Q: What does r2SCAN+U give for Zn3Fe3(AsO4)4 (P21/c)?
A: The formation enthalpy is -1.5 eV per atom.